At the r2SCAN meta-GGA level, Re3Tc (space group P63/mmc) shows a mean Bader charge (Re) of -0.03 e and a mean Bader charge (Tc) of 0.09 e.
At the HSE06 hybrid DFT level, Li6ZnO4 (space group P42/nmc) shows a calculated band gap of 5.5 eV.